* cubic double perovskite barium yttrium tantalate, +2% uniaxial strain along [110], other dimensions held: DFT (PBE) (remark: without LO-TO splitting) ω$_{max}$(Γ) 774 1/cm
* IrO2 (space group P42/mnm), +1% biaxial strain in the (110) plane: DFT (r2SCAN) D(E) averaged from about 0.2 eV below to about 0.2 eV above E$_F$ 0.502 states/eV per atom, E$_{strain}$ 4.615 meV atom⁻¹, average in-plane stress (σ$_{xx}$ + σ$_{yy}$)/2 (tensile > 0) 6.998 GPa
* Sn$_3$C$_2$Ge (space group P3m1, no. 156): PET-OMAD-S (machine-learned potential) C11 125.0 GPa, C12 53.98 GPa, C13 32.32 GPa, C33 108.5 GPa, C44 -14.57 GPa
* Y$_2$HgZrO$_6$ (space group P2$_1$/c, no. 14): HSE06@PBE calculated minimum direct band gap 3.910 eV
* ScAlN2 (space group P4/mmm), -1% biaxial strain in the (110) plane: DFT (PBE) V/N 10.1 Å³ per atom
* Li$_2$TaNbO$_6$ (space group R3, no. 146), +1.5% shear strain between [11-20] and [0001]: DFT (PBE) directionally averaged hole effective mass (harmonic mean) 1.973 m_e, E$_{strain}$ 0.490 meV atom⁻¹, shear stress 0.967 GPa
* K$_3$Na$_2$Cl$_5$ (space group Immm, no. 71), +1% uniaxial strain along [010], other dimensions held: HSE06@PBE calculated minimum direct band gap 6.372 eV
* ZrW2 (space group Fd-3m): vdW-DF calculated E$_{gap}$ 0.00 eV [expt.: band gap 0 eV (a metal, no gap)]